H2* → 2 H* on N-precovered Ir(111) (5.8 N/nm²), lateral cell area: 1.03 nm² | harmonic transition-state theory on RPBE//rev-vdW-DF2 (remark: the saddle is mainly another motion than the bond's breaking) | log10 of the site-normalized backward rate constant in s⁻¹ at unit coverages, 300 °C 8.7 | common logarithm of the reaction probability per surface collision from the gas phase at 300 °C, layer blocking not included -1.6
monoclinic BiSbTe3 [No. 10], bismuth-site ruthenium (Ru_Bi), chemically ordered alloy | r2SCAN+rVV10 with HSE06 band edges (remark: this method missed its lab check) | highest stable defect charge state 0.00 e | lowest stable charge state -1 e
proton-transfer transition state of the gas-phase ligand exchange ScCl3 + CH3C(O)OH → Sc(CH3C(O)O)Cl2 + HCl, singlet pathway | ωB97X-D3(BJ) | interatomic distance R(H-Cl) of the incipient bond 1.39 Å | MBO(H···Cl) for the bond being formed 0.73
CCHCH2CHCCHCHC(ads) on Pt(111) | rev-vdW-DF2 | net atoms-in-molecules (AIM) charge of the adsorbate -0.31 e | adsorbate-induced work function change, one adsorbate per 1.29 nm² -1.16 eV | highest-frequency harmonic mode of the adsorbate 3094 cm-1
bare (111)-oriented nickel surface, surface Ni atom (bonded to 9 Ni, and to O of the adsorbate; 0.1 Å above the adsorbate-free surface's top heavy atom; one of 2 alike) beside the adsorbed product of the step MoO2Cl2 → MoO2Cl* + Cl*, coverage = 1.20/nm2 | r2SCAN on r2SCAN+rVV10 geometries (remark: the product may have lower forms) | Bader effective charge of nickel in the ground state 0.14 e | atoms-in-molecules (AIM) charge on Ni with the core vacancy present and its charge counted 0.28 e | local spin moment ms(Ni) in the ground state 0.66 μB | Ni local spin moment in the core-ionized state -0.04 μB
tetragonal ordered In0.5Al0.5P [No. 115], aluminum-site tin (Sn_Al) | HSE06 hybrid DFT (remark: a lower state may be missing; a charge may not be stable; a further charge may be stable; this method missed its lab check) | lowest stable charge state -1 e
gaseous Zr(NMe2)3(SMe)⁺, doublet, cation of: tris(dimethylamido)(methanethiolato)zirconium | ωB97X-D3(BJ) | maximum integrated Hirshfeld spin density on one dimethylamino group 0.93 | Hirshfeld spin population on the methanethiolato ligand 0.03
SiBr3I* → SiBr3* + I* on the Mo/Si-terminated (110) surface of tetragonal MoSi2 | harmonic transition-state theory on optB88-vdW//rev-vdW-DF2 (remark: the same calculation in rev-vdW-DF2 missed its lab check on barriers; the barrier may be too low, as DFT didn't follow the whole path) | log10 of the forward rate constant in s⁻¹ at 200 °C 9.0 | log10 of the forward rate constant in s⁻¹ at 300 °C 9.6 | log10 of the forward rate constant in s⁻¹ at 400 °C 10.0 | log10 of the site-normalized backward rate constant in s⁻¹ at unit coverages, 300 °C 4.4 | log₁₀ of the surface reaction probability per collision from the gas phase at 300 °C 0.0